Calculated properties

formula & symmetry & case & theory & remark & E_f [eV] \\
\hline
CsVP2S7 & C2 & neutral S-on-P antisite, 33-atom cell, from the pure elements & PBEsol & - & 1.9 \\
V12Al3Ge & Pmmm & neutral V-on-Al antisite (site 2 of 2), 32-atom cell, from the pure elements & r²SCAN & - & 0.4 \\
Y₂PtCu₄Ga₃ & P4̄m2 & neutral platinum on the gallium site (5-fold site), 30-site supercell, all Δμ = 0 relative to the elemental phases & BEEF-vdW & doubtful: it includes the strain energy of another functional's geometry & -0.2 \\
La8Ru3Pt2 & P-1 & neutral Pt-on-La antisite (next to 2 Pt and 2 Ru), 26-atom cell, from the pure elements & vdW-DF2 & doubtful: it includes the strain energy of another functional's geometry & 0.3 \\
Hg₂Zn₃S₄Se & I4̄m2 & neutral zinc on the mercury site, 30-site supercell, all Δμ = 0 relative to the elemental phases & HSE06 & - & -1.4 \\
Cd₇Se₅Te₂ & I4̄m2 & neutral selenium-site vacancy (site 2 of 3), 28-site supercell, all Δμ = 0 relative to the elemental phases & vdW-DF-cx & doubtful: it includes the strain energy of another functional's geometry & 2.9 \\
SnGeSi₄ & I4̄m2 & neutral silicon-site vacancy (next to 2 Ge and 2 Si), 30-site supercell, all Δμ = 0 relative to the elemental phases & r²SCAN+SOC & - & 3.5 \\
La2Pd5P2 & P4/mmm & neutral C interstitial, 36-atom cell, from the pure elements & r²SCAN+rVV10 & doubtful: it includes the strain energy of another functional's geometry & 1.6 \\
Sr2Zn4AlGe3 & P-4m2 & neutral Ge vacancy (4-fold site), 30-atom cell, from the pure elements & PBEsol & - & 1.4 \\
Ba₃Sc₂BiO₉ & P3̄m1 & neutral carbon in an interstitial position, 30-site supercell, all Δμ = 0 relative to the elemental phases & PBEsol & doubtful & -2.4 \\
Mg₁₄NiSn & Amm2 & neutral magnesium-site vacancy (site 2 of 7), 32-site supercell, all Δμ = 0 relative to the elemental phases & PBEsol & - & 0.8 \\
Ir₂PtNiAl₄ & P4mm & neutral aluminum-site vacancy (next to 6 Al, 4 Ir and 4 Pt), 32-site supercell, all Δμ = 0 relative to the elemental phases & PET-OMat-S (machine-learned potential) & - & 1.9 \\
Mg3TaIr4 & P4/mmm & neutral Mg vacancy (site 1 of 3), 32-atom cell, from the pure elements & PET-OMat-S (machine-learned potential) & - & 3.3 \\
Cd₆Zn₂SSe₇ & P3m1 & neutral zinc on the cadmium site (site 3 of 6), 48-site supercell, all Δμ = 0 relative to the elemental phases & SCAN+rVV10 & doubtful: it includes the strain energy of another functional's geometry & -0.1 \\
SnGeSSe & Pm & neutral tin-site vacancy (site 3 of 4), 32-site supercell, all Δμ = 0 relative to the elemental phases & PET-OMat-S (machine-learned potential) & doubtful: it includes the strain energy of another functional's geometry & 1.7 \\
Y₆BiAs₂S₃ & P1̄ & neutral sulfur-site vacancy (site 2 of 2), 36-site supercell, all Δμ = 0 relative to the elemental phases & PBEsol & - & 4.4 \\
Nb2WMoSe8 & P3m1 & neutral Nb vacancy (site 2 of 2), 36-atom cell, from the pure elements & vdW-DF-cx & doubtful: it includes the strain energy of another functional's geometry & 4.7 \\
Ag3As2O8 & P-1 & neutral Li interstitial, 26-atom cell, from the pure elements & PET-OMAD-S (machine-learned potential) & - & -3.6 \\
ZrRuSi & Cc & neutral zirconium-site vacancy (9-fold site), 36-site supercell, all Δμ = 0 relative to the elemental phases & optB88-vdW & doubtful: it includes the strain energy of another functional's geometry & 3.5 \\
CdSn₄Se₅ & I4 & neutral selenium-site vacancy (next to 1 Cd and 5 Sn), 30-site supercell, all Δμ = 0 relative to the elemental phases & rev-vdW-DF2 & doubtful: it includes the strain energy of another functional's geometry & 1.6 \\
NbV₂C₂ & R3̄m & neutral carbon-site vacancy, 35-site supercell, all Δμ = 0 relative to the elemental phases & WC & doubtful: it includes the strain energy of another functional's geometry & 1.7 \\
Mo₁₂PtSi₃ & Pmmm & neutral molybdenum-site vacancy (site 4 of 5), 32-site supercell, all Δμ = 0 relative to the elemental phases & PBEsol & - & 2.7 \\
Fe₂Ni₇ & P3̄1m & neutral nickel-site vacancy (next to 6 Fe and 6 Ni), in the nickel-rich limit, using a cell of 27 atoms & PBEsol & - & 2.0 \\
ScInN₂ & P1 & neutral interstitial scandium, 24-site supercell, all Δμ = 0 relative to the elemental phases & r²SCAN & - & 2.1 \\